| Crystal | Symmetry | Case | Theory | Remark | Result |
|---|---|---|---|---|---|
| CuGa₅Te₈ | C2, monoclinic | point defect V_Te⁰ (site 3 of 4), 42-site supercell | DFT-r2SCAN | - | mean outward shift of the defect site's first shell of neighbours -0.120 Å; largest shift of a host atom 0.730 Å |
| ZrPtSe2Te2 | P3m1 | Bi substituting for Se (next to 3 Zr), 1 in 8 | HSE06+D3(BJ) | - | substitution energy 2.18 eV |
| ScZnIn | P63mc | (11-20) surface, 8.9 Å film | DFT-r2SCAN | - | surface energy 1.38 J/m² |
| Hf4Ti2CN5 | P3m1 | neutral C vacancy, 48-atom cell, from the pure elements | mBEEF | doubtful: it includes the strain energy of another functional's geometry | defect formation energy 2.23 eV |
| Ir₂ZnGa | Fm-3m, cubic | point defect Ir_Zn⁰, 32-site supercell | DFT-PBEsol | - | density of states within about 0.4 eV of the Fermi level 0.364 states/eV per atom |
| CaAl₂O₄ (monocalcium aluminate) | P2₁/m, monoclinic | point defect K_Ca, 1 out of 4 | LAK | doubtful: the moment doesn't fit the electron count, so bands are partly filled on this k-mesh | net spin moment of the cell 0.891 μB; largest spin moment on one atom 0.105 μB |
| trirutile LiNbWO₆ | - | - | DFT-HSE06 | - | computed smallest direct gap 3.952 eV |
| Ni5Al | Cmmm | - | DFT-r2SCAN | - | density of states within about 0.4 eV of the Fermi level 0.842 states/eV per atom; spin polarisation near the Fermi level -53.68 %; largest spin moment on one atom 0.535 μB |
| WMo₃Se₈ | Imm2, orthorhombic | point defect Moᵢ⁰, 24-atom supercell, referenced to the pure elements | DFT-r2SCAN | doubtful: it includes the strain energy of another functional's geometry | defect formation energy 3.40 eV |
| Zr₂PtSi₂ | P4/mbm, tetragonal | (100) facet, slab thickness = 12.7 Å | DFT-HSE06 | - | density of states within about 0.2 eV of the Fermi level 0.342 states/eV per atom |
| MgRh2PdB | P2/m | Au substituting for Pd, 1 in 6 | DFT-HSE06 | doubtful: it includes the strain energy of another functional's geometry | substitution energy 0.46 eV |
| Ag₄Zn | C2/m, monoclinic | point defect In_Zn, 1 out of 7 | r2SCAN+SOC | doubtful: it includes the strain energy of another functional's geometry | substitution energy -0.01 eV |
| Fe₄Pd₄Ni | I4/mmm, tetragonal | (001) facet, slab thickness = 7.2 Å | DFT-HSE06 | doubtful: the run may have ended in a false, metastable or unconverged electronic or spin state | work function 4.14 eV |
| NiSiP₂ | P3m1, trigonal | point defect Sn_Si, 25% Sn-doped | DFT-r2SCAN | - | density of states within about 0.4 eV of the Fermi level 0.367 states/eV per atom |
| WRu₆Al₅ | Cmmm, orthorhombic | - | r2SCAN+SOC | - | volume 13.5 Å³ per atom |
| RhCo₄ | R-3m, rhombohedral | - | DFT-PBEsol | - | lowest optical phonon at the zone centre (negative if imaginary) 87.70 cm⁻¹ |